First-principles data

methylated amorphous SiO2 (a model of SiOCH), with 2.8 Si-CH3 and 1.4 OH per nm², reaction O-H* + Si(NCO)4 → O-Si(NCO)3* + HNCO, 1.45 nm² cell / rev-vdW-DF2//r2SCAN+rVV10 (remark: not checked against measurements; one patch of a glass that a learned potential made; the slab may have a lower form) / reaction energy from the separated reactants to the adsorbed products: -1.08 eV / ΔE_rxn (separated reactants → separated products): -0.66 eV / energy of the separated products relative to the separated reactants, with surface annealing: -0.75 eV / desorption energy E_des of the gas-phase product: 0.42 eV
clean Ru(0001) surface, reaction AlH3(NMe3) → AlH2(NMe3)* + H* (AlH3(NMe3) = trihydrido(trimethylamine)aluminium) at a full inhibitor layer of (dimethylamino)trimethylsilane (bound by SiMe3(NMe2) → SiC5H14N* + ½ H2; 1.9 per nm²), less one molecule per cell,, 1.57 nm² supercell, gas pressure 10 Pa / transition-state theory on optB88-vdW//r2SCAN+rVV10 (remark: not checked against measurements; an unconfirmed saddle; assumes that the H is carried off; with estimated vibrations) / log10 of the net rate per site in s⁻¹ at 150 °C, ignoring competing reactions: 4.4 / log10 of the net rate per site in s⁻¹ at 250 °C, ignoring competing reactions: 4.4 / log10 of the net rate per site in s⁻¹ at 350 °C, ignoring competing reactions: 4.3
clean W(110) surface, reaction C11H19O2* + H2 → Hthd + H* at a full inhibitor layer of 2,2,6,6-tetramethyl-3,5-heptanedione (enol) (bound by Hthd → C11H19O2* + ½ H2; 1.3 per nm²), 1.48 nm² supercell, gas pressure 10 Pa / transition-state theory on r2SCAN+rVV10 (remark: this method missed its lab check on layers' densities and losses) / log10 k_des (k_des in s⁻¹) for the gaseous product at 250 °C: -7.2 / log10 of the reactive sticking probability at 250 °C: -24.9
clean TiN(100), tris(methylcyclopentadienyl)yttrium adsorbed, 1.16 nm² supercell, gas pressure 10 Pa / transition-state theory on optB88-vdW//r2SCAN+rVV10 (remark: not checked against measurements) / common logarithm of the fraction of sites occupied by the intact molecule at equilibrium at 250 °C, disregarding reactions: -3.5
hydroxylated wurtzite ZnO(0001), with 5.6 bridging OH per nm², reaction MoCl5 → MoCl4* + Cl* at a full inhibitor layer of aniline (bound by aniline + OH* → C6H6N* + H2O; 4.9 per nm²), less one molecule per cell,, 1.44 nm² cell / r2SCAN+rVV10 (remark: not checked against measurements; in the adsorbed product the ligand only bridges to the surface; other bonds change too; the inhibitors move aside, over an unknown barrier; the polar slab has an unscreened field) / reaction energy from the separated reactants to the adsorbed products: -1.41 eV
clean Pt(111) surface, MoCl5 adsorbed on a full inhibitor layer of butanal (bound by butanal → C4H7O* + ½ H2; 5.4 per nm²), 1.67 nm² periodic slab model / transition-state theory on optB88-vdW//r2SCAN+rVV10 (remark: not checked against measurements; the adsorbed precursor is ionized, so this holds only at about one per cell; the reference layer relaxed to a lower form; with estimated vibrations) / k_B T² d ln k_des/dT for molecular desorption at 400 °C: 0.87 eV / log10(k_des/s⁻¹) for molecular desorption at 250 °C: 8.4 / log10(k_des/s⁻¹) for molecular desorption at 400 °C: 10.3 / log10(k_des/s⁻¹) for molecular desorption at 550 °C: 11.5
clean Mo(110) surface, reaction Si(NCO)4 → Si(NCO)3* + NCO* at a full inhibitor layer of aniline (bound by aniline → C6H6N* + ½ H2; 2.6 per nm²), less one molecule per cell,, 1.54 nm² supercell, gas pressure 10 Pa / transition-state theory on r2SCAN+rVV10 (remark: not checked against measurements; with estimated vibrations) / log10(k_rev/s⁻¹) at 250 °C: 12.1 / log10 of the forward rate per site in s⁻¹ at 250 °C, ignoring the reverse reaction: 4.2
OH-terminated amorphous HfO2 (6.7 OH nm⁻²), H2O adsorbed on a full inhibitor layer of pivalic acid (bound by tBuCOOH + OH* → C5H9O2* + H2O; 3.3 per nm²), 1.19 nm² periodic slab model / transition-state theory on ωB97M-V//r2SCAN+rVV10 (remark: r2SCAN+rVV10 missed its lab check on layers' densities and losses; includes a rearrangement of the surface; one patch of a glass that a learned potential made) / k_B T² d ln k_des/dT for molecular desorption at 250 °C: 0.84 eV / log10(k_des/s⁻¹) for molecular desorption at 150 °C: 6.7 / log10(k_des/s⁻¹) for molecular desorption at 250 °C: 8.6 / log10(k_des/s⁻¹) for molecular desorption at 350 °C: 9.9 / log10(k_des/s⁻¹) for molecular desorption at 450 °C: 10.8
clean Cu(111) surface, reaction Ru(tmm)(CO)3 → Ru(tmm)(CO)2* + CO* (Ru(tmm)(CO)3 = tricarbonyl(trimethylenemethane)ruthenium) at a full inhibitor layer of 2,2,6,6-tetramethyl-3,5-heptanedione (enol) (bound by Hthd → C11H19O2* + ½ H2; 1.3 per nm²), 1.48 nm² supercell, gas pressure 10 Pa / transition-state theory on rev-vdW-DF2//r2SCAN+rVV10 (remark: not checked against measurements; from a constrained structure, not a true saddle; the inhibitors move aside, over an unknown barrier; the top may be a constrained point on the way into the layer; with estimated vibrations) / lg(k/s⁻¹) for the reaction starting from the adsorbed state, 250 °C: 6.1
amorphous Al2O3 with 7.2 OH per nm², reaction O-H* + Si(nPr)Cl3 → O-Si(nPr)Cl2* + HCl (Si(nPr)Cl3 = trichloro(propyl)silane), 1.11 nm² cell / r2SCAN+rVV10 (remark: this method missed its lab check on barriers; a lower path may exist; an adduct forms first, over the path's highest saddle; one patch of a glass that a learned potential made; the slab has a lower form) / transition-state energy of an earlier step on adsorption (relative to the separated reactants): -0.55 eV
amorphous MoO3 with 4.1 OH per nm² (a model of molybdenum's native oxide), carrying the product of O-H* + MoO2(acac)2 → O-MoO2(acac)* + Hacac, H2 adsorbed, 1.46 nm² periodic slab model / transition-state theory on optB88-vdW//r2SCAN+rVV10 (remark: not checked against measurements; one patch of a glass that a learned potential made; the precursor's own reaction is doubtful) / k_B T² d ln k_des/dT for molecular desorption at 250 °C: 0.03 eV / log10(k_des/s⁻¹) for molecular desorption at 150 °C: 11.9 / log10(k_des/s⁻¹) for molecular desorption at 250 °C: 12.0 / log10(k_des/s⁻¹) for molecular desorption at 350 °C: 12.0 / log10(k_des/s⁻¹) for molecular desorption at 450 °C: 12.0
wz-CoO(0001) with 5.7 bridging OH nm⁻², as a model of the native oxide on cobalt, reaction O-H* + HfCp2Me2 → O-Hf(C5H5)Me2* + CpH (HfCp2Me2 = bis(cyclopentadienyl)dimethylhafnium), 1.40 nm² supercell, gas pressure 10 Pa / transition-state theory on rev-vdW-DF2//r2SCAN+rVV10 (remark: this method missed its lab check on sticking probabilities; a lower path may exist; this method nearly closes the oxide's gap; with estimated vibrations) / log10 of the net rate per site in s⁻¹ at 150 °C, ignoring competing reactions: -6.5 / log10 of the net rate per site in s⁻¹ at 250 °C, ignoring competing reactions: -5.5 / log10 of the net rate per site in s⁻¹ at 350 °C, ignoring competing reactions: -4.8 / log10 of the net rate per site in s⁻¹ at 450 °C, ignoring competing reactions: -4.3